Computed values

| crystal | symmetry | theory | result |
|---|---|---|---|
| GdB<sub>3</sub>O<sub>6</sub> | Cc | DFT-r2SCAN | frequency of the lowest Γ-point optical mode 52 1/cm |
| BiAsO<sub>3</sub> | P2<sub>1</sub> | r²SCAN+D4 | frequency of the lowest Γ-point optical mode 55 1/cm; top of the phonon spectrum at Γ with the LO–TO correction applied 749 1/cm; static dielectric constant perpendicular to the layers 12.34 |
| PbVO<sub>3</sub> | P2<sub>1</sub>/m | r²SCAN+U | frequency of the lowest Γ-point optical mode 50 1/cm |
| NiHfO<sub>3</sub> | R3c | r²SCAN+U | frequency of the lowest Γ-point optical mode 144 1/cm |
| Al2VO5 | C2/c | DFT-r2SCAN | frequency of the lowest Γ-point optical mode 198 1/cm |
| W3Mo3S20 | Pm | r²SCAN+rVV10 | frequency of the lowest Γ-point optical mode 11 1/cm; top of the phonon spectrum at Γ with the LO–TO correction applied 474 1/cm; maximum principal static relative permittivity 11.1 |
| K<sub>2</sub>NaSbSeS<sub>3</sub> | Pnma | r²SCAN+rVV10 | frequency of the lowest Γ-point optical mode 13 1/cm; top of the phonon spectrum at Γ with the LO–TO correction applied 398 1/cm; average frequency of the IR-active modes 94 1/cm |
| SrHgSiS<sub>4</sub> | Pnn2 | r²SCAN+rVV10 | frequency of the lowest Γ-point optical mode 25 1/cm; top of the phonon spectrum at Γ with the LO–TO correction applied 574 1/cm; average frequency of the IR-active modes 46 1/cm |